{"compound": "monoclinic HfO2", "space_group": "P21/c", "system": "complex formed by substitutional C on the O site and substitutional Zr on the Hf site, charge +1, spin 1/2, on the O site with 3 Hf at a mean 2.08 Å, about C1 symmetry, nucleus: O with 3 Hf at 2.04 to 2.10 Å, 2.75 Å from the atom with the most spin", "method": "HSE06 hybrid DFT", "isotropic ¹⁷O hyperfine coupling a [MHz]": -11.3, "axial ¹⁷O hyperfine coupling b (A∥ = a + 2b) [MHz]": -4.41, "quadrupole coupling eQVzz/h of ¹⁷O [MHz]": -0.90, "field-gradient asymmetry η": 0.89, "net spin on the atom (in its Voronoi cell) [electrons]": 0.028, "net s spin on the atom (in its PAW sphere) [electrons]": 0.001}